Computed values

When Cl-doped CdTe (F-43m, 4.5×10²⁰ cm⁻³, 3.12% of Te sites substituted) (periodic array of neutral dopants, at the undoped r2SCAN+rVV10 lattice, no spin-orbit coupling) is calculated with HSE06 on r2SCAN geometries (remark: this method missed its lab check), the shift of the absorption onset to higher energy on filling the rigid bands of the undoped host with as many electrons is 1.142 eV, the rigid-band conductivity effective mass of the pure host at the same free-electron density is 0.342 m0 and the unscreened plasma energy of the undoped host in the rigid-band approximation at the same electron concentration is 1.35 eV.
When randomly placed interstitial O atoms in Mo3Al (Pm-3n) (12.0 per 100 lattice sites) is calculated with PBEsol, the Fermi-level DOS per atom is 0.53 states/(eV atom).
When a defect pair of substitutional Si on the Al site and substitutional Ge on the Al site in wurtzite AlN (P6_3mc, hexagonal) (charge +1, spin 1/2, about Cs symmetry, nucleus: Al with 4 N at 1.88 to 1.90 Å, 6.21 Å from the atom with the most spin, mean of 2 alike) is calculated with r2SCAN on HSE06 geometries (remark: this charge is never the stable one; rough, as it's sensitive to the k-mesh; the isotropic part lacks core polarization), the ²⁷Al isotropic hyperfine coupling constant is 10.3 MHz and the axial part b of the aluminum-27 hyperfine interaction (A∥ = A_iso + 2b) is 0.20 MHz.
We ran PBEsol on a 3-atom Al cluster on bare C54-TiSi2(001) (lowest form found, unreacted with the surface) (remark: the same calculation in r2SCAN+rVV10 missed its lab check; the thin slab distorts; the surface is metastable, as it has a lower form) and found that its E/atom above the bulk metal is 0.00 eV and its per-atom atomisation energy of the adsorbed cluster into gas-phase atoms, leaving the clean slab is 3.81 eV.